First-principles data

r2SCAN on r2SCAN+rVV10 geometries gives a surface Ir atom (bonded to 9 Ir, and to Cl of the adsorbate; 1.2 Å below the adsorbate-free surface's top heavy atom; one of 2 alike) beside intact adsorbed NbCl5 on Ir(111) slab with a p(2×2) array of O adatoms in threefold fcc positions (¼ monolayer) (areal coverage of 0.98 per square nanometer) (remark: partly dissociated, with a bond stretched by over 18%; at best metastable, as a reacted form is lower; a bond of the surface opens) an atoms-in-molecules (AIM) charge on Ir in the ground state of 0.11 e, a q_Bader(Ir) with the core hole (hole charge included) of -0.06 e and an initial-state ΔBE(Ir 4f7/2) range across like atoms (max − min) of 0.23 eV.

r²SCAN gives Ir substituting for Si in orthorhombic RhSi in Pnma a Bader charge on Ir of -0.82 e, an atomic magnetic moment of iridium of 0 Bohr magnetons, a relaxation volume ΔV_rel of 5.2 Å3, a d_min(Ir-Si) of 2.40 Å and a d_min(Ir-Rh) of 2.58 Å.

r²SCAN gives an extra Ir atom in amorphous Hf2Si2O5N2 (charge 0, mean over cells) (remark: a learned potential made the glass) a Bader charge of Ir at the start of migration of -0.20 e, a total spin moment at the initial state (IS) of the hop of 1 Bohr magnetons, a distance from Ir to its nearest atom at the start of migration of 2.07 Å and a strain energy of the glass in the initial state of migration of 2.23 eV.

r²SCAN predicts that interstitial Ir in amorphous TiO2 (total charge +3, sample mean over the set of cells) (remark: a learned potential made the glass) has a Bader charge of Ir at the start of migration of 1.54 e, a total spin moment at the initial state (IS) of the hop of 0.0 Bohr magnetons, a distance from Ir to its nearest atom at the start of migration of 1.99 Å and a strain energy of the glass in the initial state of migration of 3.87 eV.